- Ti2LiSb3 (P-4m2): DFT (r2SCAN) resistivity times mean free path, ρλ (along c) 39.91 10⁻¹⁶ Ω m²